| Compound | Case | Functional | Remark | E_sol(Nd), hexagonal Nd2O3 consumed, monoclinic HfO2 released [eV per Nd] | E_vac offset change vs. undoped film (dopant-side face − far face) [eV] |
|---|---|---|---|---|---|
| m-Hf0.5Zr0.5O2 (-111) slab in vacuum (P21/c, 6 cation layers) | Hf and Zr in alternate planes, bare, 2 Nd on Hf sites and 1 O vacancy per 44 Å² cell, dopants in the outermost cation layer | r2SCAN on r2SCAN+rVV10 geometries | not checked against measurements | -0.453 | -1.36 |